Mn$_{2}$ZrTiO$_{6}$ in R3, ε$_{biax}$ = +3.6% in the (0001) plane by MACE-MPA-0 (machine-learned potential) (remark: not the ground state) → strain energy per atom 30.37 meV/atom, average of the two in-plane principal stresses (tension taken as positive) 10.89 GPa
TlBPAs in R3m, ε$_{biax}$ = -3% in the (11$\bar{2}$0) plane, all other strains zero by PET-OMAD-S (machine-learned potential) → strain energy per atom 23.10 meV/atom, average of the two in-plane principal stresses (tension taken as positive) -6.637 GPa
VMoN$_{2}$ in P$\bar{3}$m1, +3% uniaxial deformation along [0001], cell otherwise fixed by SevenNet-l3i5 (machine-learned potential) → strain energy per atom 20.72 meV/atom, uniaxial stress (tension positive) 22.44 GPa
Hf$_{3}$NbO$_{8}$ in Amm2, uniaxially strained by -3% along [010] by PET-OMat-S (machine-learned potential) → strain energy per atom 7.191 meV/atom, uniaxial stress (tension positive) -6.897 GPa
anti-K2NiF4-type Sr$_{4}$Sb$_{2}$O, applied [100]–[001] shear of +4.5% by vdW-DF2 → strain energy per atom 4.945 meV/atom, shear component of the stress tensor 1.101 GPa
AlTaO$_{4}$ in Cmc2$_{1}$, uniaxially strained by -3% along [001] by PET-OMat-S (machine-learned potential) → strain energy per atom 3.845 meV/atom, uniaxial stress (tension positive) -3.752 GPa
Ge$_{9}$Si in R3m, ε$_{biax}$ = +1.2% in the (0001) plane by PET-OMAD-S (machine-learned potential) → strain energy per atom 3.077 meV/atom, average of the two in-plane principal stresses (tension taken as positive) 1.780 GPa
NiPdGe$_{2}$ in Pmn2$_{1}$, ε$_{biax}$ = -1.5% in the (001) plane by SevenNet-l3i5 (machine-learned potential) → strain energy per atom 2.465 meV/atom, average of the two in-plane principal stresses (tension taken as positive) -1.722 GPa
rutile SnO$_{2}$ in P4$_{2}$/mnm, ε$_{biax}$ = -2.4% in the (110) plane by PET-MAD-S 1.6 (machine-learned potential) → strain energy per atom 25.48 meV/atom, average of the two in-plane principal stresses (tension taken as positive) -14.76 GPa
Ga$_{8}$P$_{7}$As in R3, ε$_{biax}$ = -2% in the (0001) plane by SevenNet-l3i5 (machine-learned potential) → strain energy per atom 5.996 meV/atom, average of the two in-plane principal stresses (tension taken as positive) -2.509 GPa
Sn3GeSi3 in Cm, +1.5% shear strain between [001] and [010] by r²SCAN → strain energy per atom 0.891 meV/atom, shear component of the stress tensor 0.723 GPa
K$_{6}$TaNbO$_{16}$ in C2, ε$_{biax}$ = -3% in the (001) plane, all other strains zero by PBE → strain energy per atom 8.864 meV/atom, average of the two in-plane principal stresses (tension taken as positive) -2.765 GPa
W4S7Se in Pm, -0.8% biaxial strain in the (001) plane by PBE+D3(BJ) → strain energy per atom 2.219 meV/atom, average of the two in-plane principal stresses (tension taken as positive) -2.414 GPa
zinc-blende InAs in F$\bar{4}$3m, uniaxially strained by +0.75% along [111] by GFN1-xTB (tight binding) → strain energy per atom 0.241 meV/atom, uniaxial stress (tension positive) 0.393 GPa
Pb$_{3}$CdSeTe$_{3}$ in Pmmm, uniaxially strained by -3.6% along [010] by GFN1-xTB (tight binding) → strain energy per atom 29.37 meV/atom, uniaxial stress (tension positive) -9.383 GPa
Bi$_{4}$SeTe$_{5}$, freestanding sheet, uniaxial strain of +2.4% in the sheet plane, transverse to the shortest primitive vector by PET-OMAD-S+D3(BJ) (machine-learned potential) → strain energy per atom 2.438 meV/atom, σ$_{2D}$ (uniaxial, tensile positive) 1.038 N/m
cubic Ag$_{2}$O, ε$_{biax}$ = +1.6% in the (001) plane by LDA → strain energy per atom -0.043 meV/atom, average of the two in-plane principal stresses (tension taken as positive) 0.009 GPa
BaIn$_{2}$ in P4/nmm, uniaxially strained by -3% along [110] by r²SCAN (remark: doubtful) → strain energy per atom 6.389 meV/atom
CdZnIn$_{4}$O$_{8}$ in F$\bar{4}$3m, uniaxially strained by +0.75% along [001] by PBE → strain energy per atom 0.214 meV/atom, uniaxial stress (tension positive) 0.734 GPa
WMoS$_{3}$Se in P3m1, ε$_{biax}$ = +1.6% in the (0001) plane, all other strains zero by GFN1-xTB (tight binding) (remark: doubtful: it relaxed to a cell whose proportions differ from the given one's by over 8%) → strain energy per atom 5.630 meV/atom, average of the two in-plane principal stresses (tension taken as positive) 3.065 GPa
HfZrS2Se2, sheet, +2% biaxial strain in its plane by PBE → strain energy per atom 8.049 meV/atom, average in-plane stress σ$_{2D}$ (+ tensile, − compressive) 1.592 N/m
Ga$_{5}$AlN$_{3}$Sb$_{3}$ in Pm, ε$_{biax}$ = +1% in the (010) plane by MACE-MPA-0 (machine-learned potential) → strain energy per atom 0.654 meV/atom, average of the two in-plane principal stresses (tension taken as positive) 0.466 GPa
Ga$_{3}$AlN$_{4}$ in P$\bar{4}$3m, uniaxially strained by +0.5% along [111] by PBE → strain energy per atom 0.295 meV/atom, uniaxial stress (tension positive) 1.764 GPa
SnPb2S3 in I4/mmm, +0.75% uniaxial strain along [001] by LDA → strain energy per atom 0.679 meV/atom, uniaxial stress (tension positive) 1.170 GPa
Zn$_{2}$SSe in P3m1, ε$_{biax}$ = -3.6% in the (0001) plane, all other strains zero by PBEsol (remark: doubtful) → strain energy per atom 30.89 meV/atom
Hf$_{3}$ZrO$_{8}$ in P$\bar{4}$2m, +2% uniaxial deformation along [001], cell otherwise fixed by LDA → strain energy per atom 4.294 meV/atom, uniaxial stress (tension positive) 6.737 GPa
Li$_{2}$PdIn in F$\bar{4}$3m, +2.25% uniaxial deformation along [111], cell otherwise fixed by PET-MAD-S 1.6 (machine-learned potential) → strain energy per atom 2.365 meV/atom, uniaxial stress (tension positive) 2.089 GPa
Pb$_{6}$S$_{3}$SeTe$_{2}$ in P2/m, ε$_{biax}$ = +3% in the (001) plane, all other strains zero by PBE → strain energy per atom 16.45 meV/atom, average of the two in-plane principal stresses (tension taken as positive) 2.678 GPa
Ga$_{2}$AlN$_{3}$ in P3m1, ε$_{biax}$ = +1.5% in the (0001) plane by PBEsol → strain energy per atom 6.747 meV/atom, average of the two in-plane principal stresses (tension taken as positive) 6.504 GPa
Ti$_{3}$V$_{2}$CN$_{4}$ in R3m, applied [0001]–[1$\bar{1}$00] shear of +3.6% by PET-MAD-S 1.6 (machine-learned potential) → strain energy per atom 7.130 meV/atom, shear component of the stress tensor 6.949 GPa
YSc$_{4}$N$_{5}$ in R$\bar{3}$m, uniaxially strained by +0.5% along [0001] by PBEsol → strain energy per atom 0.311 meV/atom, uniaxial stress (tension positive) 1.885 GPa
AuCrTe$_{2}$ in P$\bar{3}$m1, ε$_{biax}$ = -2% in the (11$\bar{2}$0) plane by PET-OMat-S (machine-learned potential) → strain energy per atom 4.031 meV/atom, average of the two in-plane principal stresses (tension taken as positive) -1.364 GPa